Calculated properties

| Compound | Symmetry | Case | Functional | Result |
|---|---|---|---|---|
| Au2Ag3 | Immm | - | PET-OMAD-S (machine-learned potential) | Voigt–Reuss–Hill shear modulus 38.76 GPa; Young's modulus E in the Hill approximation 105.8 GPa; VRH Poisson's ratio 0.365; longitudinal wave velocity of the polycrystalline aggregate 3.578 km/s; S-wave velocity of the polycrystalline material 1.649 km/s; Debye characteristic temperature from elastic data 216.3 K |
| InGa4AlSb6 | Pmm2 | - | PET-MAD-S 1.6 (machine-learned potential) | Voigt–Reuss–Hill shear modulus 26.40 GPa; Young's modulus E in the Hill approximation 66.81 GPa; VRH Poisson's ratio 0.265; theoretical Vickers hardness (Hv, empirical model) 3.987 GPa; longitudinal wave velocity of the polycrystalline aggregate 3.943 km/s; S-wave velocity of the polycrystalline material 2.229 km/s |
| Sr2CdAg4Ga3 | P-4m2 | - | PET-OMAD-S (machine-learned potential) | Voigt–Reuss–Hill shear modulus 16.52 GPa; Young's modulus E in the Hill approximation 45.27 GPa; elastic constant C11 77.87 GPa; elastic constant C12 36.21 GPa; elastic constant C13 56.17 GPa; elastic constant C33 77.94 GPa |
| AlW7 | P4/mmm | - | PET-OMat-S (machine-learned potential) | Voigt–Reuss–Hill shear modulus 100.7 GPa; Young's modulus E in the Hill approximation 267.9 GPa; elastic constant C11 415.1 GPa; elastic constant C12 166.8 GPa; elastic constant C13 210.3 GPa; elastic constant C33 357.0 GPa |
| Ag2SnPbTe4 | Fmm2 | - | PET-OMat-S (machine-learned potential) | Voigt–Reuss–Hill shear modulus 3.84 GPa; Young's modulus E in the Hill approximation 11.06 GPa; VRH Poisson's ratio 0.441; longitudinal wave velocity of the polycrystalline aggregate 2.501 km/s; S-wave velocity of the polycrystalline material 0.811 km/s; Debye characteristic temperature from elastic data 82.18 K |
| ordered LiLuPdSn0.5Si0.5 | R3m | on the lattice of Li2Lu2Pd2SiGe | PET-OMat-S (machine-learned potential) | Voigt–Reuss–Hill shear modulus 53.42 GPa; Young's modulus E in the Hill approximation 139.4 GPa; elastic constant C11 204.9 GPa; elastic constant C12 84.52 GPa; elastic constant C13 66.16 GPa; elastic constant C33 226.3 GPa |
| Al3Y3AgCuCd | P-6 | - | PET-MAD-S 1.6 (machine-learned potential) | Voigt–Reuss–Hill shear modulus 37.16 GPa; Young's modulus E in the Hill approximation 94.88 GPa; elastic constant C11 111.0 GPa; elastic constant C12 38.15 GPa; elastic constant C13 60.65 GPa; elastic constant C33 96.30 GPa |
| Zr4TiCrN6 | C2/m | - | MACE-MPA-0 (machine-learned potential) | Voigt–Reuss–Hill shear modulus 105.5 GPa; Young's modulus E in the Hill approximation 272.8 GPa; VRH Poisson's ratio 0.293; longitudinal wave velocity of the polycrystalline aggregate 7.401 km/s; S-wave velocity of the polycrystalline material 4.003 km/s; Debye characteristic temperature from elastic data 588.6 K |